HSE06-D3(BJ)//r²SCAN+rVV10 with a ωB97M-V cluster correction predicts that the reaction O-H* + O-Pd(acac)* → (O)2Pd* + Hacac (later ligand exchange; following O-H* + Pd(acac)2 → O-Pd(acac)* + Hacac; the grafted Pd is bonded to one O and one OH of the surface) on a-SiO2 slab with a surface OH concentration of 4.1 per nm² (1.45 nm² cell) (remark: not checked against measurements; may be largely strain; one patch of a glass that a learned potential made) has an E_des of the gas-phase product of 2.74 eV.
RPBE//r²SCAN+rVV10 gives the etch step (*Ge)GeI3 + I(g) → *Ge• + GeI4(g) (I• breaking the last Ge-Ge back bond) on Ge(111) capped by a monolayer of H, one on each topmost Ge (1.25 nm² cell) (remark: not checked against measurements; its electronic state is in doubt; other bonds change too) a desorption energy of the volatile product of -0.27 eV.
RPBE//r²SCAN+rVV10 predicts that the etch step *Ni + *Br → NiBr(g) (the Ni is an adatom, and takes Br from the terrace) on NiAl(110) with 1.1 Br per nm² on its terrace (0.92 nm² cell) (remark: not checked against measurements; the open-shell product is less sure) has a desorption energy of the volatile product of 2.72 eV.
HSE06-D3(BJ)//r²SCAN+rVV10 gives the reaction H* + H* → H2(g) (recombinative desorption; both atoms leave one Si atom) with both atoms from the first of two neighbouring top atoms that aren't dimerised (SiH-H and SiH-H) on Si(001)-(2×1):H at an in-plane strain of −1.5% (2.29 nm² cell) (remark: not checked against measurements; includes a rearrangement after desorption) a desorption energy of the gas-phase product of -0.13 eV.
HSE06-D3(BJ)//r²SCAN+rVV10 predicts that the etch step *La + *OH + HCl(g) → *La-Cl + H2O(g) (HCl turning OH into H2O) on hydroxylated hexagonal La2O3(0001), with 10.0 OH per nm² (1.20 nm² cell) (remark: not checked against measurements; includes a rearrangement after desorption; the surface has many forms, and lower ones may exist; the surface is metastable, as it has a lower form) has a desorption energy E_des of the volatile product of 0.28 eV.
HSE06-D3(BJ)//r²SCAN+rVV10 predicts that the reaction O-H* + ZrCl4 → O-ZrCl3* + HCl (first ligand exchange) on chlorinated α-Al2O3(0001), 5.1 Cl (terminal) and 5.1 OH (bridging) per square nanometre (1.37 nm² cell) (remark: not checked against measurements; includes a rearrangement after desorption) has an E_des of the gas-phase product of -0.26 eV.
r²SCAN+rVV10 predicts that the ligand transfer F* + SOCl2 → Cl* + SOFCl, which hands Cl to a top Al atom (originally bonded to 4 F and 2 O) on amorphous AlOF (1.39 nm² cell) (remark: not checked against measurements; includes a rearrangement after desorption; one site of one small amorphous model; the starting site has a lower form) has a desorption energy of the volatile product of -0.13 eV.
RPBE//r²SCAN+rVV10 predicts that the reaction O-Zr(NEt2)3* + H2O → O-Zr(NEt2)2(OH)* + HNEt2 (co-reactant's ligand exchange; following O-H* + Zr(NEt2)4 → O-Zr(NEt2)3* + HNEt2; the grafted Zr is bonded to two O of the surface) on hydroxylated monoclinic ZrO2(-111) surface bearing 4.5 bridging OH per nm² (1.33 nm² cell) (remark: not checked against measurements; includes a rearrangement after desorption; other bonds change too) has an E_des of the gas-phase product of -1.83 eV.
HSE06-D3(BJ)//r²SCAN+rVV10 gives the etch step *Ga + *PH2 + HCl(g) → *Ga-Cl + PH3(g) (HCl turning PH2 into PH3; once the site has reacted with 2 HCl) on clean GaP(110) surface (1.25 nm² cell) (remark: not checked against measurements; a better way to the gas may need less) a desorption energy of the volatile product of 1.20 eV.
r²SCAN+rVV10 gives the reaction N-H* + SiBr4 → N-SiBr3* + HBr (first ligand exchange) on β-Si3N4(0001) slab with 6.0 NH2 and 6.0 NH surface sites per nm² (1.50 nm² cell) (remark: not checked against measurements; includes a rearrangement after desorption) an E_des of the gas-phase product of -0.08 eV.
r²SCAN+rVV10 gives the etch step *RuF3 + *F → RuF4(g) (the Ru is an adatom, and takes F from the terrace) on RuAl(110) with 9.0 F per nm² on its terrace (1.00 nm² cell) (remark: not checked against measurements; includes a rearrangement of the surface; its electronic state is in doubt; other bonds change too; r2SCAN+rVV10's magnetism here may be an artefact; the open-shell product is less sure) a desorption energy of the volatile product of 4.34 eV.
RPBE//r²SCAN+rVV10 predicts that the etch step *OH + *OH → *O + H2O(g) (H2O forming from OH and a neighbouring OH; once the site has reacted with 2 HBr) on bare bixbyite Y2O3(111) slab (1.94 nm² cell) (remark: not checked against measurements; a better way to the gas may need less) has a desorption energy E_des of the volatile product of 0.84 eV.